First-principles data

1. Sr8V8O23 [I4/mmm], double counting: fixed, bands: r2scan, kelvin: 600: r2SCAN+DMFT at 600 K with a fixed double counting, paramagnetic paramagnetic DMFT band gap 0.0 eV, largest long-lived local moment of the paramagnet along a single axis from dynamical mean-field theory 0.65 μ_B, largest instantaneous local magnetic moment along one axis from DMFT 1.70 μ_B
2. Pd₂S₄Si [P4/nmm]: rev-vdW-DF2 magnetization M 0.00 μ_B/atom